Calculated properties

Q: What does HSE06 hybrid DFT give for Se substituting for In in InNbO4 (P2/c) (1 in 4)?
A: The a-axis lattice constant is 4.869 angstrom, the b is 5.884 angstrom, the c is 5.212 angstrom, the mean distance between the dopant and its 6 nearest neighbours is 2.338 angstrom and the change in average atomic volume is 3.451 %.

Task: estimate the MS-B86bl result for In2Au6SnSb (Pmm2).
Answer: N(E) within ~0.4 eV of E_F 0.371 states/eV per atom